{"compound": "Ga2Al2N3As", "space_group": "P3m1", "system": "-1% uniaxial strain along [11-20]", "method": "r2SCAN+rVV10", "density of states within about 0.2 eV of the Fermi level [states/eV per atom]": 0.134}
{"compound": "tapiolite FeTa2O6", "method": "r2SCAN meta-GGA", "magnetic moment [μB/atom]": 0.44}